Simulation summary

We ran SOGGA11 on the point defect Zn_Mn in InMnV6 (Pm-3, cubic) (on 1 of 4 sublattice sites) and found that its D(E) averaged from about 0.4 eV below to about 0.4 eV above EF is 1.112 states/eV per atom.